We ran r²SCAN on AlAg3 (space group Pm-3m) and found that its crystallographic density Dx is 8.740 g/cc, its average distance from each atom to its closest neighbor is 2.866 Å, its unit-cell parameter a is 4.054 Å and its mean distance between the aluminum site and the 12 closest atoms is 2.866 Å. Measurements on AlAg3 (Mn type (cP20), P4332) find a density of 8.7 g/cm³.
When CaO6I2 (space group C2/c) is calculated with r²SCAN, the crystallographic density Dx is 4.568 g/cc, the average distance from each atom to its closest neighbor is 1.892 Å, the unit-cell parameter a is 11.89 Å, the cell length b is 7.881 Å, the c is 7.592 Å and the conventional unit-cell parameter β is 127.2 °. In the lab, CaO6I2 (monoclinic, P21/c) shows a density of 4.519 g/cm³ (288 K).
We ran PBEsol on EuCa6 (space group R-3) and found that its crystallographic density Dx is 2.335 g/cc, its average distance from each atom to its closest neighbor is 3.715 Å, its unit-cell parameter a is 16.13 Å, its c is 3.715 Å and its mean distance between the europium site and the 8 closest atoms is 3.723 Å.
When Ge6S5 (space group C2/m) is calculated with PBEsol, the crystallographic density Dx is 4.747 g/cc, the average distance from each atom to its closest neighbor is 2.523 Å, the unit-cell parameter a is 6.202 Å, the cell length b is 11.58 Å, the c is 6.289 Å and the conventional unit-cell parameter β is 112.6 °.
We ran r²SCAN on BeMgGe2P4 (space group I-4) and found that its crystallographic density Dx is 3.189 g/cc, its average distance from each atom to its closest neighbor is 2.281 Å, its unit-cell parameter a is 5.424 Å, its c is 10.71 Å and its mean distance between the magnesium site and the 4 closest atoms is 2.471 Å.
When CeCdPO (space group R-3m) is calculated with PBEsol, the crystallographic density Dx is 6.620 g/cc, the average distance from each atom to its closest neighbor is 2.399 Å, the unit-cell parameter a is 4.069 Å, the c is 31.45 Å and the mean distance between the cadmium site and the 4 closest atoms is 2.619 Å.
When Ga4N2PAs (space group P3m1) (P3m1 ordering, 10% unlike pairs) is calculated with r²SCAN, the crystallographic density Dx is 5.317 g/cc, the average distance from each atom to its closest neighbor is 2.103 Å, the unit-cell parameter a is 3.560 Å and the c is 23.50 Å.
We ran r²SCAN on SrPdSb2O6 (space group R3) and found that its crystallographic density Dx is 5.837 g/cc and its unit-cell parameter a is 6.035 Å.